DFT results

AlTi36N40 (P-4) by r2SCAN -> V/N 9.7 Å³ per atom
HgCdSeS (I212121) by r2SCAN+rVV10 -> V/N 26.9 Å³ per atom
CsZr6GaSi9Te2 (Pmm2) by r2SCAN+rVV10 -> V/N 19.8 Å³ per atom
Er20Ru5RhPt54 (I4) by r2SCAN -> V/N 16.7 Å³ per atom
Cs2Rb2BaSrTh2O8 (P2) by r2SCAN -> V/N 21.1 Å³ per atom
Be2PN3 (Cmc21) by r2SCAN+rVV10 -> V/N 7.8 Å³ per atom
CsTlLa2Th2Ti2O12 (Pmma) by r2SCAN -> V/N 16.0 Å³ per atom
Ni6Cu12O (P21/m) by r2SCAN -> V/N 11.2 Å³ per atom